the aqueous cleavage of the In-As bond of In(OH)2(H2O)-AsH2 (a cluster model of InAs) by HCl, 3 further explicit waters, etchant at 1 mol/L, its parts already together, a path on which the metal first binds the new group / ωB97M-V/SMD//B3LYP-D4 (remark: this method missed its lab check; includes the metal's uptake of water; the metal may hold too few waters) / electronic energy of the product complex relative to the separated reactants -78.2 kJ/mol
Si-O bond cleavage of Si(OH)2F-OH by aqueous HF together with HCl, 3 further explicit waters, etchant at 1 mol/L, its parts already together, associative path / ωB97M-V/SMD//B3LYP-D4 (remark: this method missed its lab check) / electronic energy of the product complex relative to the separated reactants -81.8 kJ/mol
OH⁻-induced splitting of the Si–N bond of the water-solvated silicon nitride cluster Si(OH)3-NHSiH3, 1 further explicit water, etchant at 1 mol/L, associative path / ωB97M-V/SMD//B3LYP-D4 (remark: this method missed its lab check; with so few waters the separated reactants lie too high, so the etchant seems too reactive) / electronic energy of the product complex relative to the separated reactants -104.6 kJ/mol
wet-etch step in which aqueous OH⁻ breaks the Si-Ge bond of the SiGe cluster model Si(GeH3)(OH)2-GeH3, 4 further explicit waters, etchant at 1 mol/L, associative path / ωB97M-V/SMD//B3LYP-D4 (remark: this method missed its lab check) / electronic energy of the product complex relative to the separated reactants -170.5 kJ/mol